According to r²SCAN+rVV10, tetragonal Ca<sub>2</sub>ZrRuO<sub>6</sub> (P4/mmm, #123) (remark: doubtful: it includes the strain energy of another functional's geometry) has an E<sub>form</sub> of -2.74 eV per atom.

At the MS2 level, Ca2SnPBr3 (P4/mmm) shows an E<sub>form</sub> of -1.41 eV per atom.